Cu2H2KO10S2 (C2/m) / r²SCAN / c_V(298 K): 0.682 J g⁻¹ K⁻¹
CdS4SnTl2 (I-42m) / r2SCAN+rVV10 / c_V(298 K): 0.245 J g⁻¹ K⁻¹
Se2Si (I-42d) / r2SCAN+rVV10 / c_V(298 K): 0.356 J g⁻¹ K⁻¹
Y2Ti2O7 (C2/m) / r²SCAN / c_V(298 K): 0.540 J g⁻¹ K⁻¹
ClTl (Cmcm) / r2SCAN+rVV10 / c_V(298 K): 0.205 J g⁻¹ K⁻¹
Al2GeO7Sr2 (P21) / r²SCAN / c_V(298 K): 0.524 J g⁻¹ K⁻¹
Na2O4Te (Pbcn) / r²SCAN / c_V(298 K): 0.568 J g⁻¹ K⁻¹
Ge4Te3Se (R3m) / r2SCAN+rVV10 / c_V(298 K): 0.258 J g⁻¹ K⁻¹
Au2BaS3SeSn (P1) / r2SCAN+rVV10 / c_V(298 K): 0.227 J g⁻¹ K⁻¹
ordered Cd0.5Zn0.5Te (Cm) / r2SCAN+rVV10 / c_V(298 K): 0.224 J g⁻¹ K⁻¹
cinnabar-type HgTe / r2SCAN+rVV10 / c_V(298 K): 0.149 J g⁻¹ K⁻¹
NH4CN7 (P21) / r2SCAN+rVV10 / c_V(298 K): 1.11 J g⁻¹ K⁻¹
Ag2F8Ni3 (C2/m) / r2SCAN+U / c_V(298 K): 0.518 J g⁻¹ K⁻¹
Ag2GeMgTe4 (I-42m) / r2SCAN+rVV10 / c_V(298 K): 0.233 J g⁻¹ K⁻¹
Ag3S3SeV (R3m) / r2SCAN+rVV10 / c_V(298 K): 0.332 J g⁻¹ K⁻¹
Sr3CaO4 (Cmmm) / r²SCAN / c_V(298 K): 0.482 J g⁻¹ K⁻¹
LiCaNiF6 (P-31c) / r2SCAN+U / c_V(298 K): 0.854 J g⁻¹ K⁻¹
CoCs2F6Na (C2/m) / r2SCAN+U / c_V(298 K): 0.484 J g⁻¹ K⁻¹
CaCu2O4 (I41/a) / r²SCAN / c_V(298 K): 0.566 J g⁻¹ K⁻¹
CrVMo2O6 (R3) / r2SCAN+U / c_V(298 K): 0.478 J g⁻¹ K⁻¹
NO6TeY (Cmce) / r2SCAN+rVV10 / c_V(298 K): 0.478 J g⁻¹ K⁻¹
KPt2Se3 (R-3m) / r2SCAN+rVV10 / c_V(298 K): 0.214 J g⁻¹ K⁻¹
ordered AlAs0.5P0.5 (P-4m2) / r²SCAN / c_V(298 K): 0.530 J g⁻¹ K⁻¹
CaO (P63/mmc) / r²SCAN / c_V(298 K): 0.738 J g⁻¹ K⁻¹